Q: What does HSE06 give for Hf2MoSnTe6S2 [P2/m, no. 10]?
A: The DOS within ~0.4 eV of EF is 0.226 states/eV per atom, the spin polarization near the Fermi level is 19.75 % and the largest local magnetic moment (spin contribution) is 2.277 μ_B.

Q: What does vdW-DF give for MnNi2As [P4/mmm, no. 123] ((001)-plane biaxial strain: -2.4%)?
A: The DOS within ~0.4 eV of EF is 0.566 states/eV per atom and the largest local magnetic moment (spin contribution) is 2.852 μ_B.

Task: estimate the HSE06 result for CsRbAg2Br6 [I-4m2, no. 119].
Answer: DOS within ~0.4 eV of EF 0.182 states/eV per atom

Q: What does PBEsol give for FeCo9Ni2 [P3m1, no. 156]?
A: The DOS within ~0.4 eV of EF is 1.022 states/eV per atom, the spin polarization near the Fermi level is -46.20 %, the shear modulus (VRH average) is 107.4 GPa, the VRH Young's modulus is 279.4 GPa, the elastic stiffness coefficient c11 is 394.1 GPa and the elastic stiffness coefficient c12 is 189.6 GPa.